DFT results

Formula & Symmetry & Functional & Result \\
\hline
NbW2Al8 & C2/m & GGA-PBE & lowest intraband plasma frequency over all polarization directions 1.59 eV; maximum plasma frequency over all directions 1.91 eV; square root of the Fermi-surface average of v_F² 1.82 10⁵ m/s; ρλ product 29.9 10⁻¹⁶ Ω m²; best-axis resistivity scaling figure of merit ρ0 × λ 26.3 10⁻¹⁶ Ω m²; highest ρλ among the transport axes 37.0 10⁻¹⁶ Ω m² \\
CaTaN2 & P63/mmc & r²SCAN & lowest intraband plasma frequency over all polarization directions 3.91 eV; maximum plasma frequency over all directions 5.67 eV; square root of the Fermi-surface average of v_F² 6.18 10⁵ m/s; ρλ product 11.8 10⁻¹⁶ Ω m²; best-axis resistivity scaling figure of merit ρ0 × λ 9.7 10⁻¹⁶ Ω m²; highest ρλ among the transport axes 20.7 10⁻¹⁶ Ω m² \\
Nb2CAs MAX phase & - & r²SCAN & lowest intraband plasma frequency over all polarization directions 4.81 eV; maximum plasma frequency over all directions 5.80 eV; square root of the Fermi-surface average of v_F² 6.71 10⁵ m/s; ρλ product 12.7 10⁻¹⁶ Ω m²; best-axis resistivity scaling figure of merit ρ0 × λ 10.7 10⁻¹⁶ Ω m²; highest ρλ among the transport axes 14.1 10⁻¹⁶ Ω m² \\
ThRu3C & Pm-3m & r²SCAN & lowest intraband plasma frequency over all polarization directions 4.75 eV; maximum plasma frequency over all directions 4.75 eV; square root of the Fermi-surface average of v_F² 5.83 10⁵ m/s; ρλ product 13.5 10⁻¹⁶ Ω m²; best-axis resistivity scaling figure of merit ρ0 × λ 13.5 10⁻¹⁶ Ω m²; highest ρλ among the transport axes 13.5 10⁻¹⁶ Ω m² \\
V2MoB4 & Immm & GGA-PBE & lowest intraband plasma frequency over all polarization directions 4.45 eV; maximum plasma frequency over all directions 5.45 eV; square root of the Fermi-surface average of v_F² 4.62 10⁵ m/s; ρλ product 9.7 10⁻¹⁶ Ω m²; best-axis resistivity scaling figure of merit ρ0 × λ 7.9 10⁻¹⁶ Ω m²; highest ρλ among the transport axes 12.2 10⁻¹⁶ Ω m² \\
cubic Laves phase LaRh2 & - & r²SCAN & lowest intraband plasma frequency over all polarization directions 3.69 eV; maximum plasma frequency over all directions 3.69 eV; square root of the Fermi-surface average of v_F² 4.83 10⁵ m/s; ρλ product 17.9 10⁻¹⁶ Ω m²; best-axis resistivity scaling figure of merit ρ0 × λ 17.9 10⁻¹⁶ Ω m²; highest ρλ among the transport axes 17.9 10⁻¹⁶ Ω m² \\
Co3Cu2Be2Al2 & I4/mmm & GGA-PBEsol & lowest intraband plasma frequency over all polarization directions 4.24 eV; maximum plasma frequency over all directions 5.05 eV; square root of the Fermi-surface average of v_F² 6.94 10⁵ m/s; ρλ product 15.3 10⁻¹⁶ Ω m²; best-axis resistivity scaling figure of merit ρ0 × λ 13.5 10⁻¹⁶ Ω m²; highest ρλ among the transport axes 20.9 10⁻¹⁶ Ω m² \\
BaHgSi & P63/mmc & r²SCAN & lowest intraband plasma frequency over all polarization directions 1.09 eV; maximum plasma frequency over all directions 2.10 eV; square root of the Fermi-surface average of v_F² 4.55 10⁵ m/s; ρλ product 69.3 10⁻¹⁶ Ω m²; best-axis resistivity scaling figure of merit ρ0 × λ 54.8 10⁻¹⁶ Ω m²; highest ρλ among the transport axes 146.9 10⁻¹⁶ Ω m² \\
AuThN & P4/nmm & r²SCAN & lowest intraband plasma frequency over all polarization directions 1.57 eV; maximum plasma frequency over all directions 5.13 eV; square root of the Fermi-surface average of v_F² 8.56 10⁵ m/s; ρλ product 24.7 10⁻¹⁶ Ω m²; best-axis resistivity scaling figure of merit ρ0 × λ 17.8 10⁻¹⁶ Ω m²; highest ρλ among the transport axes 108.0 10⁻¹⁶ Ω m² \\
SrInSn & P63mc & GGA-PBE & lowest intraband plasma frequency over all polarization directions 2.22 eV; maximum plasma frequency over all directions 4.68 eV; square root of the Fermi-surface average of v_F² 6.93 10⁵ m/s; ρλ product 32.5 10⁻¹⁶ Ω m²; best-axis resistivity scaling figure of merit ρ0 × λ 16.2 10⁻¹⁶ Ω m²; highest ρλ among the transport axes 65.1 10⁻¹⁶ Ω m² \\
LuCo3B2 & P6/mmm & GGA-PBEsol & lowest intraband plasma frequency over all polarization directions 2.19 eV; maximum plasma frequency over all directions 7.09 eV; square root of the Fermi-surface average of v_F² 4.12 10⁵ m/s; ρλ product 11.0 10⁻¹⁶ Ω m²; best-axis resistivity scaling figure of merit ρ0 × λ 4.7 10⁻¹⁶ Ω m²; highest ρλ among the transport axes 35.1 10⁻¹⁶ Ω m² \\
La3Si3F2 & Cmcm & GGA-PBEsol & lowest intraband plasma frequency over all polarization directions 0.54 eV; maximum plasma frequency over all directions 3.11 eV; square root of the Fermi-surface average of v_F² 3.15 10⁵ m/s; ρλ product 32.9 10⁻¹⁶ Ω m²; best-axis resistivity scaling figure of merit ρ0 × λ 18.3 10⁻¹⁶ Ω m²; highest ρλ among the transport axes 439.4 10⁻¹⁶ Ω m² \\
CoCuBe2 & P4/mmm & r²SCAN & lowest intraband plasma frequency over all polarization directions 4.85 eV; maximum plasma frequency over all directions 6.20 eV; square root of the Fermi-surface average of v_F² 5.58 10⁵ m/s; ρλ product 9.2 10⁻¹⁶ Ω m²; best-axis resistivity scaling figure of merit ρ0 × λ 8.0 10⁻¹⁶ Ω m²; highest ρλ among the transport axes 13.2 10⁻¹⁶ Ω m² \\
LiYGe & P-62m & r²SCAN & lowest intraband plasma frequency over all polarization directions 0.44 eV; maximum plasma frequency over all directions 0.97 eV; square root of the Fermi-surface average of v_F² 3.24 10⁵ m/s; ρλ product 423.9 10⁻¹⁶ Ω m²; best-axis resistivity scaling figure of merit ρ0 × λ 230.9 10⁻¹⁶ Ω m²; highest ρλ among the transport axes 728.1 10⁻¹⁶ Ω m² \\
Li4GeSi & Amm2 & r²SCAN & lowest intraband plasma frequency over all polarization directions 2.08 eV; maximum plasma frequency over all directions 7.60 eV; square root of the Fermi-surface average of v_F² 8.59 10⁵ m/s; ρλ product 18.6 10⁻¹⁶ Ω m²; best-axis resistivity scaling figure of merit ρ0 × λ 8.9 10⁻¹⁶ Ω m²; highest ρλ among the transport axes 63.4 10⁻¹⁶ Ω m² \\
AcBiI & Cmcm & r2SCAN+rVV10 & lowest intraband plasma frequency over all polarization directions 0.30 eV; maximum plasma frequency over all directions 5.78 eV; square root of the Fermi-surface average of v_F² 12.05 10⁵ m/s; ρλ product 63.2 10⁻¹⁶ Ω m²; best-axis resistivity scaling figure of merit ρ0 × λ 22.2 10⁻¹⁶ Ω m²; current spin polarization (I_maj − I_min)/(I_maj + I_min) 0.0 % \\